[r2SCAN] chalcopyrite BeSiP₂: net magnetization = 0.0 μB per atom